[PET-MAD-S 1.6 (machine-learned potential)] Al₂CF₂ [P3̄m1] (remark: doubtful: the cell is unstable against strain in DFT): shear modulus (Hill average) = 29.60 GPa, Young's modulus (Hill average) = 77.71 GPa, elastic constant C11 = 272.1 GPa, elastic constant C12 = 146.0 GPa, elastic constant C13 = 8.50 GPa, elastic constant C33 = 41.73 GPa
[PET-OMat-S (machine-learned potential)] Fe2CoSn [F-43m]: shear modulus (Hill average) = 66.90 GPa, Young's modulus (Hill average) = 173.6 GPa, elastic constant C11 = 189.9 GPa, elastic constant C12 = 119.0 GPa, elastic constant C44 = 102.2 GPa, Poisson's ratio (Hill average) = 0.297
[PBEsol] MgHg₃S₂Se₂ [Cmm2]: shear modulus (Hill average) = 14.60 GPa, Young's modulus (Hill average) = 40.17 GPa, Poisson's ratio (Hill average) = 0.376, longitudinal speed of sound in a polycrystal = 3.309 km/s, transverse speed of sound in a polycrystal = 1.477 km/s, elastic Debye temperature = 166.8 K
[PET-OMat-S (machine-learned potential)] KBaAs (potassium barium arsenide) [F4̄3m]: shear modulus (Hill average) = 7.85 GPa, Young's modulus (Hill average) = 20.82 GPa, elastic constant C11 = 38.07 GPa, elastic constant C12 = 10.90 GPa, elastic constant C44 = 5.35 GPa, Poisson's ratio (Hill average) = 0.326
[PET-OMAD-S (machine-learned potential)] In₃Ag₃TeSe₅ [Cm]: shear modulus (Hill average) = 24.74 GPa, Young's modulus (Hill average) = 65.53 GPa, highest zone-centre vibration of the computed cell = 160.8 cm⁻¹, energy of mixing from AgInSe2 and AgInTe2 in the R-3m structure = 6.897 meV/atom, Poisson's ratio (Hill average) = 0.324, longitudinal speed of sound in a polycrystal = 3.600 km/s
[PET-OMat-S (machine-learned potential)] Ti₂Mo₂N₃ (titanium molybdenum nitride) [I4/mmm]: shear modulus (Hill average) = 158.1 GPa, Young's modulus (Hill average) = 397.1 GPa, elastic constant C11 = 554.4 GPa, elastic constant C12 = 105.0 GPa, elastic constant C13 = 137.3 GPa, elastic constant C33 = 571.1 GPa
[Stillinger-Weber (force field)] ordered HgSe₀.₆₂₅Te₀.₃₇₅ [P3m1]: shear modulus (Hill average) = 16.38 GPa, Young's modulus (Hill average) = 44.04 GPa, elastic constant C11 = 69.43 GPa, elastic constant C12 = 37.20 GPa, elastic constant C13 = 34.14 GPa, elastic constant C33 = 74.77 GPa
[PET-OMat-S (machine-learned potential)] Fe₄Al₃Si (iron aluminum silicide) [P4/mmm]: shear modulus (Hill average) = 98.49 GPa, Young's modulus (Hill average) = 249.7 GPa, elastic constant C11 = 264.2 GPa, elastic constant C12 = 143.8 GPa, elastic constant C13 = 133.4 GPa, elastic constant C33 = 261.9 GPa
[HSE06] Ca₂NF [Fd3̄m]: shear modulus (Hill average) = 46.58 GPa, Young's modulus (Hill average) = 115.3 GPa, elastic constant C11 = 116.5 GPa, elastic constant C12 = 51.85 GPa, elastic constant C44 = 59.53 GPa, highest zone-centre vibration of the computed cell = 542.5 cm⁻¹
[PET-OMat-S (machine-learned potential)] ordered Sn₀.₂₅Ge₀.₁₂₅Si₀.₆₂₅ [Pmm2]: shear modulus (Hill average) = 42.35 GPa, Young's modulus (Hill average) = 104.6 GPa, Poisson's ratio (Hill average) = 0.235, Vickers hardness (empirical estimate) = 6.395 GPa, longitudinal speed of sound in a polycrystal = 5.628 km/s, transverse speed of sound in a polycrystal = 3.312 km/s
[SevenNet-l3i5 (machine-learned potential)] Hf₂ZrNbN₄ (hafnium zirconium niobium nitride) [Pmmm]: shear modulus (Hill average) = 103.9 GPa, Young's modulus (Hill average) = 276.5 GPa, Poisson's ratio (Hill average) = 0.331, longitudinal speed of sound in a polycrystal = 6.212 km/s, transverse speed of sound in a polycrystal = 3.126 km/s, elastic Debye temperature = 460.3 K
[vdW-DF3-opt2] InGaSe₃ (indium gallium selenide) [P6₃/mmc]: shear modulus (Hill average) = 15.11 GPa, Young's modulus (Hill average) = 41.69 GPa, elastic constant C11 = 77.12 GPa, elastic constant C12 = 66.28 GPa, elastic constant C13 = 31.83 GPa, elastic constant C33 = 105.5 GPa